optB88-vdW//rev-vdW-DF2 run on surface reaction CH3N(C)CH2CHCH2* + O* ⟶ CH3N(C)CH2CCH2* + OH* on the Ni(111) slab (remark: not checked against measurements) finished: reaction energy (each species adsorbed separately) = 0.39 eV
rev-vdW-DF2 run on O adatom on freestanding monolayer 2H-MoS2 under 4% biaxial tensile strain finished: most stable charge with Fermi level in mid gap = 0.00 e